First-principles data

formula & case & theory & remark & ⁶⁷Zn NQCC (C_Q) [MHz] \\
\hline
amorphous InGaZnO4 & Zn atom (bonded to 5 O at 1.97 to 2.29 Å), defect-free, quenched sample 4 & HSE06 on r²SCAN geometries & such values missed their lab check; a learned potential made the glass & -24.5 \\